First-principles data

Calculations on a Hf atom (bonded to 1 H at 1.98 Å and 6 O at 2.03 to 2.30 Å; bonded to the added H; 5.7 Å into the amorphous HfO2 from the other interface) at interstitial H (charge -1; 4.2 Å into the amorphous HfO2 from the interface) in a stack of amorphous HfO2 on amorphous Al2O3 with HSE06 ΔSCF (remark: atoms' shifts narrowly missed their lab check; one small model of the interface; includes a wider rearrangement of the stack; the frozen core made Hf's shifts 21% too large in test molecules) yield an E_B − ⟨E_B⟩ for Hf 4f (average taken inside the amorphous HfO2 without the defect) of -0.57 eV.
With r²SCAN ΔSCF on HSE06+D3(BJ) geometries, we obtain for a Hf atom (bonded to 6 O at 2.02 to 2.46 Å; 2.1 Å from the defect's centre; 2.0 Å into the amorphous HfO2 from the interface) at an O dangling bond (backed by one Hf) (charge -1; 2.0 Å into the amorphous HfO2 from the interface) in a stack of amorphous HfO2 on monolayer WS2 (remark: atoms' shifts narrowly missed their lab check; one small model of the interface; the frozen core made Hf's shifts 21% too large in test molecules) an E_B − ⟨E_B⟩ for Hf 4f (average taken inside the amorphous HfO2 without the defect) of -0.40 eV.
With HSE06 ΔSCF on r²SCAN geometries, we obtain for the Hf-Ga pair (HfAl–GaAl) in sapphire (alumina) (charge -1, atom: Hf with 6 O at 2.03 to 2.17 Å and 1 Ga at 2.52 Å, part of the defect) (remark: such values missed their lab check, which had only other elements; the frozen core may make Hf's shifts 10 to 20% too large) a Hf 4f binding energy minus that of hafnium substituting for aluminum in charge state +1 of -3.03 eV.
Calculations on an added Hf atom (bonded to 6 O at 2.02 to 2.17 Å; 2.0 Å into the amorphous InGaZn4O7 from the interface) at Hf on Zn's site with added H (charge +3; 3.5 Å into the amorphous InGaZn4O7 from the interface) in a stack of a-HfO2/a-InGaZn4O7 stack with PBEsol ΔSCF on HSE06 geometries (remark: atoms' shifts narrowly missed their lab check; one small model of the interface; includes a wider rearrangement of the stack; the frozen core made Hf's shifts 21% too large in test molecules; includes this model's interface dipole) yield an E_B − ⟨E_B⟩ for Hf 4f (average taken inside the amorphous HfO2 without the defect) of 0.21 eV, an initial-state component of the Hf 4f binding-energy shift, referenced to the average peak position inside the pristine a-HfO2 of 0.24 eV and a final-state relaxation component of the hafnium 4f photoemission shift from the average line inside the amorphous HfO2 before the defect is introduced of -0.03 eV.
Calculations on a Hf atom (bonded to 6 O at 1.94 to 2.45 Å and 1 S at 2.74 Å; bonded to the added S; 3.4 Å into the amorphous HfO2 from the interface) at an O vacancy with added S (charge +2; 2.6 Å into the amorphous HfO2 from the interface) in a stack of amorphous HfO2 on amorphous In2O3 with PBEsol ΔSCF on HSE06 geometries (remark: atoms' shifts narrowly missed their lab check; one small model of the interface; includes a wider rearrangement of the stack; the frozen core made Hf's shifts 21% too large in test molecules) yield a change in the same atom's Hf 4f binding energy on introducing the defect of -0.02 eV, an initial-state term of ΔE_B(Hf 4f) relative to the same atom in the defect-free model of 0.11 eV and a final-state (screening) contribution to the Hf 4f binding energy shift relative to the same atom in the defect-free structure of -0.13 eV.
With r²SCAN ΔSCF on HSE06 geometries, we obtain for a Hf atom (bonded to 6 O at 1.94 to 2.68 Å; 3.2 Å from the defect's centre; 4.7 Å into the amorphous HfO2 from the interface) at an O vacancy (charge 0; 5.5 Å into the amorphous HfO2 from the interface) in a stack of amorphous HfO2 on amorphous In3GaZn2O8 (remark: atoms' shifts narrowly missed their lab check; one small model of the interface; the frozen core made Hf's shifts 21% too large in test molecules) an E_B − ⟨E_B⟩ for Hf 4f (average taken inside the amorphous HfO2 without the defect) of -0.51 eV.
Calculations on the Sn-S pair (SnHf–SO) in baddeleyite-type hafnium oxide (charge +2, on the O site with 3 Hf at 2.04 to 2.14 Å, atom: Hf with 6 O at 2.02 to 2.27 Å and 1 S at 2.48 Å, 2.3 Å from the defect) with PBEsol ΔSCF on r²SCAN geometries (remark: such values missed their lab check, which had only other elements; the frozen core may make Hf's shifts 10 to 20% too large) yield a Hf 4f binding energy shift with respect to the pristine bulk of 0.35 eV.
With HSE06 ΔSCF, we obtain for a Hf atom (bonded to 6 O at 2.02 to 2.32 Å and 2 F at 2.14 to 2.50 Å; bonded to the added F; 0.2 Å into the amorphous HfO2 from the interface) at an O vacancy with added 2 F (charge 0; 0.2 Å into the amorphous HfO2 from the interface) in a stack of a-HfO2/a-InGa3Zn2O8 stack (remark: atoms' shifts narrowly missed their lab check; one small model of the interface; includes a wider rearrangement of the stack; a lower structure may be missing; the frozen core made Hf's shifts 21% too large in test molecules) a change in the same atom's Hf 4f binding energy on introducing the defect of 0.49 eV.